{"formula": "encounter complex of RhH(PF3)3 and HI en route to the oxidative-addition product RhH2I(PF3)3 in the gas phase", "case": "multiplicity = 1", "xc": "ωB97M-V//ωB97X-D3(BJ)", "remark": "not checked against measurements", "298 K enthalpy referenced to the isolated reactants [kJ/mol]": -44.1}
{"formula": "3C-SiC", "sg": "F-43m", "case": "(Vac_Si–P_Si) defect complex, 3C polytype, charge -1, spin 1, about Cs symmetry, nucleus: Si with 4 C at 1.83 to 1.91 Å, 3.66 Å from the atom with the most spin, mean of 2 alike", "xc": "DD-PBE0 on HSE06 geometries", "∫(ρ↑ − ρ↓) dV over the atom's Voronoi cell [electrons]": 0.010}
{"formula": "amorphous-phase In2O3", "case": "In atom (bonded to 6 O; 3.89 Å from the defect) at interstitial H (charge -1; as H on metal; nearest metals In at 2.1 Å, In at 2.2 Å, In at 2.4 Å, In at 2.5 Å and In at 3.2 Å)", "xc": "r²SCAN", "remark": "such values missed their lab check, which had only other elements; a learned potential made the glass; usually not the lowest form at this charge; includes a lasting rearrangement of the glass", "¹¹⁵In C_Q [MHz]": -109, "quadrupolar asymmetry parameter ηQ": 0.45}
{"formula": "interstitial H in amorphous In-Si-O with an In/Si atomic ratio of 5/1", "case": "Fermi level at the conduction band edge, relative to ½H2", "xc": "r²SCAN", "remark": "a learned potential made the glass; not checked against measurements", "σ(E_f) over sites, q = +1 [eV]": 0.25, "std. dev. of ΔEf among defect sites (charge state -1, only hydride sites kept at -1) [eV]": 0.23}
{"formula": "mono-F-terminated Ge(111), one F per top-layer Ge", "case": "etch step (*Ge)2GeF2 + HCl(g) → (*Ge)GeClF2 + *GeH (HCl breaking the Ge-Ge back bond; once the site has reacted with 1 F2), 1.25 nm² surface cell", "xc": "HSE06-D3(BJ)//r2SCAN+rVV10", "remark": "not checked against measurements; an adsorbed atom starts beneath the surface", "energy of adsorption before the reaction step (negative if bound) [eV]": -0.20, "reaction energy relative to the separated reactants, at the most favorable site found [eV]": -0.02}
{"formula": "amorphous indium-zinc oxide (2:1 In:Zn)", "case": "O atom (bonded to 1 In and 3 Zn; 3.53 Å from the defect) at interstitial H (charge +1; as a hydroxyl; nearest metals Zn at 2.4 Å, Zn at 2.5 Å, In at 2.6 Å, Zn at 2.6 Å and Zn at 3.0 Å)", "xc": "r²SCAN", "remark": "not checked against measurements; a learned potential made the glass; without the cell's charged background, about 0.2 eV higher per unit of positive charge; with the core hole its sign may differ", "initial-state O 1s core-level binding energy shift relative to the O average in the defect-free film [eV]": -0.10, "ΔEB(O 1s, initial state) with respect to the same site in the defect-free cell [eV]": -0.02}
{"formula": "interstitial H in amorphous Ga-Zn oxide (Ga:Zn = 2:1)", "case": "mean over samples", "xc": "HSE06 + transition-state theory with r2SCAN prefactors", "remark": "a learned potential made the glass; the activation energy is too high, to judge by measurements", "lg(D / cm² s⁻¹) at 100 °C, Fermi level at EC, with trapping at charge -1": -18.6}
{"formula": "pristine Al(111)", "case": "F atom (bonded to Al of the surface; one of 3 alike) of reacted SF6 (split into F3S (with no bond to the surface) and 3 × F (on Al)), coverage = 0.91/nm2", "xc": "PBEsol ΔSCF on r2SCAN+rVV10 geometries", "remark": "its lab check passed, but had no case like this; other products may be lower", "binding energy of the F 1s photoemission line (zero at the Fermi level, calibrated using one measured line) [eV]": 683.98}
{"formula": "gaseous SnCl2I2", "case": "name: dichlorodiiodotin", "xc": "binary-encounter-Bethe (BEB) theory on G0W0 levels//ωB97X-D3(BJ)", "remark": "not checked against measurements", "ionization rate constant Kiz for Maxwellian electrons at Te = 2 eV [m³/s]": 6.7e-16, "ionization rate constant Kiz for Maxwellian electrons at Te = 3 eV [m³/s]": 5.7e-15, "ionization rate constant Kiz for Maxwellian electrons at Te = 5 eV [m³/s]": 3.6e-14, "ionization rate constant Kiz for Maxwellian electrons at Te = 10 eV [m³/s]": 1.7e-13}
{"formula": "reaction cyclo[C(CHC)CCHCHCH]* → cyclo[CCCHCHCH]* + CHC* on Al-terminated Ni2Al3(10-11)", "xc": "optB88-vdW//rev-vdW-DF2", "remark": "not checked against measurements", "surface reaction energy ΔE, each adsorbate in its own cell [eV]": 0.09}
{"formula": "exchange reaction InHF2(g) + BH3(g) → InH2F(g) + BH2F(g)", "xc": "collision theory for hard spheres 5 Å across", "remark": "not checked against measurements; no saddle was found, and the real rate may be far lower", "log10 k∞ at 100 °C (upper limit, k∞ in cm³ molecule⁻¹ s⁻¹)": -9.2, "log10 k∞ at 200 °C (upper limit, k∞ in cm³ molecule⁻¹ s⁻¹)": -9.2, "log10 k∞ at 300 °C (upper limit, k∞ in cm³ molecule⁻¹ s⁻¹)": -9.1, "log10 k∞ at 400 °C (upper limit, k∞ in cm³ molecule⁻¹ s⁻¹)": -9.1}
{"formula": "AlN", "case": "(Vac_Al–S_N) defect complex, charge -1, spin 1/2, about C1 symmetry, nucleus: Al with 4 N at 1.87 to 1.90 Å, 1.87 Å from the atom with the most spin", "xc": "DD-PBE0 on HSE06 geometries", "aluminum-27 nuclear quadrupole coupling eQV_zz/h [MHz]": 3.93, "∫(ρ↑ − ρ↓) dV over the atom's Voronoi cell [electrons]": 0.001}
{"formula": "amorphous InGaZnO_x (In/Ga/Zn molar ratio 3/1/1)", "case": "In atom (bonded to 5 O; 2.69 Å from the defect) at an O vacancy holding two H (charge +2; as one H on metal and a hydroxyl; the missing O was bonded to 2 In and 1 Ga; nearest metals Ga at 1.7 Å, In at 2.3 Å, In at 2.9 Å, In at 3.3 Å and Zn at 3.4 Å)", "xc": "LAK on r2SCAN geometries", "remark": "such values missed their lab check, which had only other elements; a learned potential made the glass; includes a lasting rearrangement of the glass", "¹¹⁵In C_Q [MHz]": -110}
{"formula": "TaN", "sg": "Fm-3m", "case": "freestanding (100) thin film (t = 0.44 nm), 2-layer slab", "xc": "RPBE on rescaled r2SCAN geometries", "density of states at the Fermi level [states/(eV atom)]": 0.568}
{"formula": "α-cristobalite SiO2(101) with 4.9 single silanols per nm²", "case": "band of the symmetric Si-C stretch of CH3 bonded to Si (mixed with the symmetric Si-O stretch of O bonded to two Si; one mode per cell) at the reacting site before the step O-SiMe3* + Si2Cl6 → O-Si(SiCl3)Cl2* + SiMe3Cl (earlier: SiMe3(NMe2) binds at O-H and loses NMe2 as HNMe2; SiCl3 = trichlorosilyl), 1.6 nm² cell", "xc": "PBEsol", "remark": "such values missed their lab check in r2SCAN+rVV10; less sure, as it couples to atoms that were held", "ν̃_harm [cm-1]": 586}
{"formula": "otherwise bare Y2O3(111) slab in the bixbyite structure carrying 6.2 adsorbed HBr per nm²", "case": "1.94 nm² surface cell", "xc": "r2SCAN+rVV10", "remark": "a rebuilt layer, which a real surface needn't reach", "E_VBM − E_vac for the upper half of the slab [eV]": -7.13, "LUMO energy of the top half of the slab with respect to the vacuum level [eV]": -2.71}
{"formula": "interstitial Cl in amorphous In-Ga-Zn-O with an In:Ga:Zn atomic ratio of 1:2:1", "case": "site where it relaxes to chloride at q = -1, with a Cl–Zn bond of 2.30 Å and a Cl–In bond of 2.82 Å, Fermi level at the CBM, referenced to ½Cl2", "xc": "HISS", "remark": "a learned potential made the glass; not checked against measurements; one site in one model", "formation energy in charge state -1 [eV]": -0.49}
{"formula": "tetragonal TiSrO3", "case": "Re_Ti center, charge 0, spin 3/2, about C4h symmetry, nucleus: Re with 6 O at 1.99 Å, part of the defect and with the most spin", "xc": "PBEsol on HSE06 geometries", "remark": "transition-metal guests' couplings missed their lab check; some of the distortion may be the host's own; the orbital term is left out, and may be large", "anisotropic ¹⁸⁷Re hyperfine constant b (A∥ = a + 2b) [MHz]": -0.14}
{"formula": "protonolysis reaction Ga(CH3)3 + (CH3)2NNH2 → Ga(CH3N(CH3)NH)(CH3)2 + CH4 in the gas phase", "xc": "CCSD(T)//ωB97X-D3(BJ)", "ΔHr(T = 298 K) [kJ/mol]": -75.3}
{"formula": "C", "sg": "Fd-3m", "case": "N on C's site next to S on C's site, charge 0, spin 1/2, about Cs symmetry, nucleus: C with 3 C at 1.49 to 1.53 Å and 1 S at 1.77 Å, 1.77 Å from the atom with the most spin", "xc": "DD-PBE0 on HSE06 geometries", "remark": "this charge is never the stable one", "isotropic ¹³C hyperfine coupling constant [MHz]": 166, "dipolar part of the ¹³C hyperfine interaction, (A∥ − A_iso)/2 [MHz]": 11.1, "∫(ρ↑ − ρ↓) dV over the atom's Voronoi cell [electrons]": 0.107}
{"formula": "Nb atom occupying an Ru site in amorphous Ru50Ta50", "case": "average over sites", "xc": "r²SCAN", "remark": "this method missed its lab check; a learned potential made the glass; only 1 site gave a value; sites were chosen for an easy hop of the host's atom", "difference in vacancy-mediated diffusion activation energy from Ru self-diffusion, taken as barrier difference less vacancy binding energy [eV]": -0.52}
{"formula": "AlN:Mg,Ge (25 and 25 cat%, respectively), layered hexagonal structure with the layers fixed flat", "case": "relaxed lattice parameters and positions (zero stress), one Al24Mg12Ge12N48 SQS, no configurational averaging", "xc": "HSE06 on r2SCAN+rVV10 geometries", "remark": "not checked against measurements", "E_VBM − E_VBM(wurtzite), aligned at the anions [eV]": 0.36, "shift of the conduction band minimum from its wurtzite-phase value, referenced to the anions [eV]": -0.46}
{"formula": "gaseous ZnCl2(py)", "case": "name: dichloro(pyridine)zinc", "xc": "binary-encounter-Bethe (BEB) theory on Hartree-Fock orbitals with an ωB97M-V threshold", "remark": "not checked against measurements", "total cross section for ionization by electron impact at 12 eV [Å²]": 0.685, "total cross section for ionization by electron impact at 15 eV [Å²]": 3.14}
{"formula": "HfC", "sg": "Fm-3m", "case": "Li_Hf center", "xc": "optB86b-vdW on r2SCAN geometries", "remark": "not checked against measurements", "dissolution energy of Li with elemental bulk Li and Hf as reference states [eV]": 6.11}